Simulation summary

bare β-Si3N4(0001), N atom (bonded to 2 C and Ti, and to Si of the surface; one of 3 alike) of intact adsorbed Ti(NMe2)4, coverage 0.67 per nm² / r²SCAN on r²SCAN+rVV10 geometries (remark: the surface is metastable, as it has a lower form; at best metastable, as a reacted form is lower) / net Bader charge of the nitrogen atom in the ground state: -1.45 e / Bader charge on core-ionised N, counting the hole's positive charge: -1.31 e / adsorbate Bader electron gain in the core-hole state (overstates charge transfer): 0.22 / spread of the N 1s initial-state shifts across like atoms (highest minus lowest): 0.23 eV
gaseous CoCp(OH2), name: aqua(cyclopentadienyl)cobalt / binary-encounter-Bethe (BEB) theory on G0W0 levels//ωB97X-D3(BJ) (remark: not checked against measurements) / total ionisation cross section σ_ion for 50 eV electrons: 19.5 Å² / total ionisation cross section σ_ion for 70 eV electrons: 20.8 Å² / total ionisation cross section σ_ion for 100 eV electrons: 20.6 Å² / total ionisation cross section σ_ion for 200 eV electrons: 17.2 Å² / total ionisation cross section σ_ion for 500 eV electrons: 10.7 Å² / total ionisation cross section σ_ion for 1000 eV electrons: 6.67 Å²